{"formula": "interstitial F diffusion along the Σ3 (111)[1-10] symmetric tilt boundary of CsCl-type IrAl", "xc": "RPBE", "remark": "not checked against measurements; some host atoms leave their sites in the lowest form", "segregation energy relative to the same defect in bulk IrAl (negative = favourable) [eV]": -3.50}